The recoil ejection of HfCl from the surface of ($\bar{1}$11) surface of monoclinic HfO$_2$, originally clean, then dosed with 0.8 HCl per nm² (HfCl kicked as a unit along the outward surface normal, shared ligands included, bound by 6 Hf-O and 2 Cl-Hf bonds, Hf 1.82 Å below the topmost atom, 1.31 nm² supercell, T = 0 K) was studied in r2SCAN+rVV10 on r2SCAN geometries (remark: not checked against measurements), where its unrelaxed binding energy of HfCl (cost of removal as a neutral unit, all atoms fixed) equals 24.53 eV. Within HSE06 on r2SCAN geometries, the recoil ejection of I from the surface of H/Si(111) (initially one H atop each surface Si) with 7.8 × 10¹⁴ cm⁻² of the H replaced by I (1.15 nm² slab at 0 K, outermost I launched along the outward normal, 1 bond to substrate Si) (remark: the same calculation in r2SCAN missed its lab check on differences between elements' cohesive energies) is found to have an unrelaxed removal energy of neutral I (all atoms fixed) of 2.35 eV. The recoil ejection of MoH from the surface of molybdenum (110) (clean starting surface, added hydrogen coverage 14.3 nm⁻²) (outward normal recoil on the MoH moiety as a whole, bridging ligands shared with neighbours included, surface coordination 10 Mo-Mo/2 Mo-H/2 H-Mo, Mo 1.08 Å down from the highest atom, 0.84 nm² surface cell, 0 K) was studied in r2SCAN+rVV10 on r2SCAN geometries (remark: the same calculation in r2SCAN missed its lab check on differences between elements' cohesive energies), where its unrelaxed binding energy of MoH (cost of removal as a neutral unit, all atoms fixed) equals 8.94 eV.